{"formula": "interstitial O near the interface of monoclinic ZrO2(001) on amorphous SiO2", "case": "4.1 Å into the amorphous SiO2 from interface 1, bonded to 2 Si at charge 0, bonded to 2 Si at charge -2", "xc": "TASK", "remark": "one site in one model; includes a wider rearrangement of the stack; the defect moves or rebonds away from this site; not converged with the cell's size; its depth differs with its charge; the same calculation in HSE06 missed its lab check", "E(0/-2) − E_v, m-ZrO2 [eV]": 2.28}